Computed values

Pt₅InPb (No. 123), neutral In on the Pt site (InPt) (12-fold site), 28-atom simulation cell | r2SCAN | density of electronic states g(E) within roughly 0.4 eV on either side of the Fermi level: 0.377 states/eV per atom
Na₂ThF₆ (No. 189), neutral Th on the Na site (ThNa), 27-site supercell, all Δμ = 0 relative to the elemental phases | r2SCAN | defect formation enthalpy ΔHf: 3.5 eV
NiFe (R-3m) | PBEsol | density of electronic states g(E) within roughly 0.2 eV on either side of the Fermi level: 0.911 states/eV per atom | mean carrier speed at the Fermi energy: 3.434 10⁵ m/s | spin polarization P close to the Fermi level: -45.78 % | maximum spin magnetic moment on a single atom: 2.379 Bohr magnetons; vs experiment: Fe0.5Ni0.5 (alloy, Fm-3m): ordered moment 2.6 μB (for Fe, neutron diffraction and magnetometry)
WMoSe₄, neutral Mo vacancy defect (VMo) in a sheet, 36-atom simulation cell | r2SCAN (remark: doubtful: the moment doesn't fit the electron count, so bands are partly filled on this k-mesh) | M_tot per cell: 2.151 Bohr magnetons | maximum spin magnetic moment on a single atom: 0.278 Bohr magnetons
Li2TaNbO6 (R-3), (11-20) surface, 7.8 Å film | PBE | average nearest-neighbor distance ⟨dNN⟩: 1.909 angstrom | distance between the top and bottom atomic planes of the slab: 7.147 angstrom | min. internuclear distance: 1.778 angstrom
Te2GeO6 (P21/c), (010) surface, 13.8 Å film | SevenNet-l3i5 (machine-learned potential) | surface energy per unit area: 0.7 J m-2
BiSb₃Se₂Te₄ (No. 8), two-dimensional structure, 1 ML | PBE0@PBE | calculated Eg (direct): 1.898 eV
HfZrNb2O8 (I-42m) | MACE-MPA-0 (machine-learned potential) | volume: 11 Å3/atom
MgZnNi4O8 (I-4) | PBEsol | formation energy from the elements: -1.2 eV atom⁻¹
Ge (germanium), (111) surface plane, slab thickness 16.4 Å, H-passivated | PBEsol | CBM depth below vacuum: 4.1 eV
Cu3Au-type La₃In | r2SCAN | density of electronic states g(E) within roughly 0.2 eV on either side of the Fermi level: 1.382 states/eV per atom
In₃PAs₂ (No. 156) | PBE | lattice parameter a: 4.322 angstrom | lattice parameter c: 10.59 angstrom
SnZnS₂ (No. 160), two-dimensional structure, 1 ML | rev-vdW-DF2 (remark: doubtful) | ionization potential (IP): 6.2 eV
Ni₂CuAl (No. 25), (110) surface plane, 6.2-Å-thick slab | PBE | work function φ: 4.8 eV
TiO (P-62m), (10-10) surface, 15.6 Å film | PBE+rVV10L+U | density of electronic states g(E) within roughly 0.2 eV on either side of the Fermi level: 0.262 states/eV per atom
Mo (molybdenum), thin (110)-oriented layer, approximately 9 Å thick, with W on the outermost Mo sites | r2SCAN | work function φ: 4.9 eV